Simulation summary

1. ErCrO4 [I41/a]: r2SCAN+U bulk modulus B 166 GPa
2. orthorhombic AgSrScSe3 [#63]: r2SCAN+rVV10 calculated density 5.58 g/cm³, E_compound − E_competing phases 55 meV atom⁻¹, cohesive energy E_c 4.52 eV atom⁻¹
3. orthorhombic FeNi3B2 [#42]: r²SCAN bulk modulus B 257 GPa
4. Si3I4Cl4 [C2]: rev-vdW-DF2 ΔH_f -0.6 eV atom⁻¹